{"formula": "AuCs₄ICl₂", "sg": "#139", "case": "197Au nuclear gamma resonance (NGR) spectrum", "xc": "r²SCAN+rVV10", "Mössbauer quadrupole splitting of gold [mm/s]": 0.02, "gold electric field gradient (V_zz) [×10²¹ V/m²]": 0.196, "EFG asymmetry parameter η at the Au site": 0.00}
{"formula": "Cu₃AsO₄", "sg": "#215", "xc": "GW (G₀W₀@HSE06)", "computed minimum direct energy gap [eV]": 1.58}